Cu3AuAg2Zn8 [Pm]
functional: r2SCAN
mean distance from Au to its 11 nearest neighbours: 2.749 Å
mean distance from Cu to its 11 nearest neighbours: 2.656 Å

Ag5 Au1 Cu2 [Pmm2]
functional: r2SCAN
mean distance from Au to its 11 nearest neighbours: 2.820 Å